compound  symmetry  functional  remark  result  experiment
Ca3Mg5Si8O24  P1  DFT (r2SCAN)  -  me* (DOS) 0.49 m_0; CB effective density of states at 300 K 8.5e+18 per cm³; gap to the next-higher conduction band 1.05 eV; effective mass of a hole (m*h) 9.3 m_0; effective hole mass for density of states calculations 8.1 m_0; hole effective density of states (Nv) at 300 K 5.8e+20 per cm³  -
cesium lanthanum titanium oxide Cs2La2Ti3O10  Fmm2  DFT (r2SCAN)  -  me* (DOS) 1.2 m_0; CB effective density of states at 300 K 3.4e+19 per cm³; gap to the next-higher conduction band 0.27 eV; effective mass of a hole (m*h) 2.9 m_0; effective hole mass for density of states calculations 6.0 m_0; hole effective density of states (Nv) at 300 K 3.7e+20 per cm³  -
rubidium scandium sulfide Rb6ScS4  P63mc  r2SCAN+rVV10  -  average Bader volume of Rb 32.3 Å^3; average Bader volume of Sc 11.5 Å^3; average Bader volume of S 41.4 Å^3  -
calcium rhodium arsenide Ca2Rh3As  R-3m  DFT (r2SCAN)  -  ρλ figure of merit along the worst transport axis 17.0 ×10⁻¹⁶ Ω m²  -
Ca2Al3Si3O13  P21/m  DFT (r2SCAN)  -  effective hole mass parallel to b 1.3 m_0; hole band mass in a direction inclined at 3° to [001] 3.7 m_0  -
Sr2NiGa7  P-4m2  DFT (r2SCAN)  -  CIELAB lightness 82; CIELAB a* 0.00; b* value 5; C*ab 5  -
YCu6Al5 intermetallic  Fddd  DFT (r2SCAN)  -  average Bader volume of Y 15.7 Å^3; average Bader volume of Cu 17.6 Å^3; average Bader volume of Al 9.9 Å^3  -
VCrMn2 intermetallic  Fm-3m  DFT (r2SCAN)  -  shortest Cr–Mn distance 2.62 angstrom; shortest V–Mn distance 2.62 angstrom  -
Ti2Pd4Cu3 intermetallic  C2/m  DFT (r2SCAN)  -  main component Vzz of the EFG tensor at Ti 1.81 ×10²¹ V/m²; EFG asymmetry parameter η at the Ti site 0.41; Ti quadrupolar coupling constant CQ (absolute value) 10.8 MHz; highest NQR transition frequency for Ti 2.28 MHz  -
LaHfFe10 intermetallic  Pmmm  DFT (r2SCAN)  -  average Bader charge of La 1.28 e; average Bader charge of Hf 1.61 e; average Bader charge of Fe -0.29 e  -
CsWO2F3  Imma  DFT (r2SCAN)  -  m*h,a 1.6 m_0; mh* (∥ c) 21 m_0  -
LaIrZnAl intermetallic  R3m  DFT (r2SCAN)  -  Zn quadrupolar coupling constant CQ (absolute value) 18.0 MHz; highest NQR transition frequency for Zn 5.40 MHz; main component Vzz of the EFG tensor at Al 4.92 ×10²¹ V/m²; EFG asymmetry parameter η at the Al site 0.00; Al quadrupolar coupling constant CQ (absolute value) 17.4 MHz; highest NQR transition frequency for Al 5.23 MHz  -
cerium protactinium nitride CePaN2  R-3m  DFT (r2SCAN)  -  heat of formation -1.79 eV per atom  -
thallium iridium chloride TlIrCl6  R-3m  r2SCAN+rVV10 shifted to the HSE06 gap  -  n(0) 2.16; high-frequency relative permittivity 4.65; optical constant n at 589 nm 2.82; double refraction at long wavelengths 0.707; Δn(589 nm) 1.914; E_onset (direct absorption, α = 1/μm) 2.09 eV  -
Ca2GaAl intermetallic  Cmcm  DFT (r2SCAN)  -  Ga quadrupolar coupling constant CQ (absolute value) 22.0 MHz; highest NQR transition frequency for Ga 11.4 MHz; main component Vzz of the EFG tensor at Al -0.81 ×10²¹ V/m²; EFG asymmetry parameter η at the Al site 0.74; Al quadrupolar coupling constant CQ (absolute value) 2.88 MHz; highest NQR transition frequency for Al 0.796 MHz  -
Sr2IrPdAl4  Amm2  DFT (r2SCAN)  -  real part ε1 of the complex permittivity for 633 nm light -5.6; absorptive part ε2 of the complex permittivity for 633 nm light 8.7  -
zirconium aluminum phosphide Zr6Al2P  P-62m  DFT (r2SCAN)  -  bulk modulus B0 119 GPa  -
hafnium nickel arsenide Hf2NiAs2  P63/mmc  DFT (r2SCAN)  -  CIELAB lightness 79; CIELAB a* -2; b* value 11; C*ab 11  -
GdMg  P4/mmm  DFT (r2SCAN)  metallic, and in good metals electrons carry most of the heat  K/G 1.67; longitudinal sound velocity 3.72 km s⁻¹; transverse wave speed cT 2.15 km s⁻¹; average acoustic velocity 2.39 km s⁻¹; ΘD 233 K; minimal lattice thermal conductivity (k_min) 0.48 W/(m K)  GdMg (CsCl type, Pm-3m): Debye temperature 101 K (298 K, diffraction, X-ray Debye-Waller factors)
CaRhSn  Pnma  DFT (r2SCAN)  -  average Bader volume of Ca 13.9 Å^3; average Bader volume of Rh 26.6 Å^3; average Bader volume of Sn 24.9 Å^3  -
ScMgPd2Al4  Amm2  DFT (r2SCAN)  -  Mg quadrupolar coupling constant CQ (absolute value) 6.59 MHz; highest NQR transition frequency for Mg 1.78 MHz  -
Ca3Au4Al7 intermetallic  C2/m  DFT (r2SCAN)  -  real part ε1 of the complex permittivity for 633 nm light -11; absorptive part ε2 of the complex permittivity for 633 nm light 21  -
ErMo6S8  R-3  DFT (r2SCAN)  -  single-crystal elastic constant C11 134 GPa; single-crystal elastic constant C12 55.8 GPa; single-crystal elastic constant C13 73.0 GPa; single-crystal elastic constant C33 254 GPa; single-crystal elastic constant C44 58.4 GPa; single-crystal elastic constant C14 19.6 GPa  -
YCo2GeSi  I4mm  DFT (r2SCAN)  -  shear modulus 96.5 GPa; Young's modulus of elasticity 238 GPa; Poisson ratio (ν) 0.23; ρ 6.83 g/cc; incompressibility K 148 GPa; universal anisotropy 0.20  -
C4H10ClNO  P-1  r2SCAN+rVV10  -  average Bader volume of C 8.2 Å^3; average Bader volume of H 5.3 Å^3; average Bader volume of O 14.5 Å^3; average Bader volume of N 12.4 Å^3; average Bader volume of Cl 35.5 Å^3  -
C2H14B2N2  P21/c  hybrid DFT (HSE06)  -  theoretical min. direct gap 7.40 eV; theoretical band gap with SOC 7.38 eV  -
C18H15AgN4O4  P-1  r2SCAN+rVV10  -  electron effective mass at 4° from the b axis 5.0 m_0; electron effective mass along an axis tilted 17 degrees from [10−1] 16 m_0  -
europium palladium germanide EuPd2Ge  Pnma  DFT (r2SCAN)  -  Eu 5d PDOS at EF (states/eV/Eu atom) 0.37; Eu 4f PDOS at EF (states/eV/Eu atom) 2.10; Pd 4d PDOS at EF (states/eV/Pd atom) 0.23; Ge 4s PDOS at EF (states/eV/Ge atom) 0.034; Ge 4p PDOS at EF (states/eV/Ge atom) 0.53  -
Gd2H2BrCl3  P3m1  r2SCAN+rVV10 shifted to the HSE06 gap  -  ordinary refractive index at 589 nm 2.02; RI at 589 nm (along c) 1.91  -
MgIrSn4 intermetallic  I4/mcm  DFT (r2SCAN)  -  volume 22.4 Å³ per atom  -
lanthanum osmium boride LaOs4B4  P42/n  DFT (r2SCAN)  -  CIELAB lightness 75; CIELAB a* -1; b* value 1; C*ab 2  -
MoGaAl4 intermetallic  P6322  DFT (r2SCAN)  -  real part ε1 of the complex permittivity for 633 nm light 26; absorptive part ε2 of the complex permittivity for 633 nm light 33  -